Crystal & Functional & Remark & Energy of reaction with all species adsorbed separately [eV] \\
\hline
CH₂CNHC* → CH₂CNC* + H* on Ru(0001) & rev-vdW-DF2 & not checked against measurements & 0.04 \\
*CH$_3$CHCH$_2$ → *CH$_3$CCH$_2$ + *H on the N/Ti-terminated TiN(100) facet & rev-vdW-DF2 & not checked against measurements & 1.06 \\